Calculated properties

r2SCAN, contact part predicts that Fe2VSi (Fm-3m) (element: Fe) has a Fe contact hyperfine field Bc of 0.80 T.

r2SCAN, contact part gives D03 triiron silicide (element: Fe) a Fe contact hyperfine field Bc of 32.3 T.